Calculated properties

r²SCAN+rVV10 gives the point defect Pb_{Ag} in lenaite (AgFeS₂) (1 of 16 replaced) a substitution energy of 0.00 eV.